| formula | space group | functional | remark | net spin moment [μ_B/atom] |
|---|---|---|---|---|
| Ba<sub>2</sub>Be<sub>2</sub>HfO<sub>6</sub> | R-3m | HSE06 | - | 0.00 |
| Na<sub>4</sub>CoS<sub>4</sub> | P-42<sub>1</sub>c | r2SCAN | - | 0.00 |
| HoNiGe3 | Cmmm | r2SCAN | 4f moments left out | 0.00 |
| LiGaSi2O6 | Cc | r2SCAN | - | 0.00 |
| Ni3MnFe2O8 | R-3m | r2SCAN | - | 0.07 |
| Cs3Mo5S10F3 | P-1 | r2SCAN+rVV10 | - | 0.00 |
| CaZnOS | P6<sub>3</sub>mc | r2SCAN+rVV10 | - | 0.00 |
| K<sub>2</sub>Mn<sub>4</sub>GeS<sub>3</sub> | Amm2 | r2SCAN | - | 0.00 |
| RbW3Se3 | P63/m | r2SCAN | - | 0.00 |
| CuCr<sub>3</sub>O<sub>8</sub> | C2/m | r2SCAN | - | 0.00 |
| CdAu<sub>2</sub>SiTe<sub>4</sub> | I222 | r2SCAN+rVV10 | - | 0.00 |
| K<sub>2</sub>WSe<sub>4</sub> | Fd-3m | r2SCAN | - | 0.00 |
| KLuSe2 | R-3m | r2SCAN | - | 0.00 |
| CuPS3 | C2/m | HSEsol | - | 0.00 |
| Tl<sub>3</sub>VSe<sub>4</sub> | I-43m | r2SCAN+rVV10 | - | 0.00 |
| Cs<sub>2</sub>BiInF<sub>6</sub> | Fm-3m | r2SCAN | - | 0.00 |
| AgSe | P63/mmc | r2SCAN | - | 0.00 |
| NaSnC<sub>4</sub> | P-3m1 | r2SCAN+rVV10 | - | 0.00 |
| Li<sub>2</sub>S<sub>3</sub> | Cmcm | r2SCAN+rVV10 | - | 0.00 |
| TlScS2 | P63/mmc | PBE | - | 0.00 |
| EuRh4BH2 | Cmmm | r2SCAN | - | 0.66 |
| TlBiSe<sub>2</sub> | R-3m | r2SCAN | - | 0.00 |
| AlMoSCl<sub>4</sub> | P4/n | r2SCAN+U+rVV10 | - | 0.00 |
| Na<sub>2</sub>PdH<sub>4</sub> | P4/mmm | HSE06 | - | 0.00 |
| K<sub>4</sub>CuF<sub>6</sub> | P-1 | r2SCAN | the magnetic order is undecided | 0.09 |
| Na<sub>3</sub>Sb<sub>3</sub>O<sub>8</sub> | P-3 | r2SCAN | - | 0.00 |
| SrNiO3 | I4/mcm | r2SCAN | - | 0.00 |
| 2H-MoTe<sub>2</sub> | P6<sub>3</sub>/mmc | r2SCAN+rVV10 | - | 0.00 |
| Sb<sub>2</sub>O<sub>3</sub> | I2<sub>1</sub>3 | PBE | - | 0.00 |
| TiBi<sub>2</sub> | Fddd | r2SCAN | - | 0.00 |
| V3CP | Cmcm | r2SCAN | - | 0.00 |
| CsCu<sub>3</sub>Se<sub>2</sub> | R-3m | r2SCAN | - | 0.00 |